DFT results

With ωB97M-V/SMD//B3LYP-D4, we obtain for the intermediate in the aqueous cleavage of the Ge-Si bond of GeH2(SiH3)-SiH3 (a cluster model of SiGe) by water (6 further explicit waters, in pure water, direct path with no adduct; at this point: with the bond broken and a new group on the center) an IAO net charge q(Ge) of the central atom of 0.63 e, a leaving-silicon IAO charge of -0.25 e and a new-bond Ge–O Wiberg index of 0.71.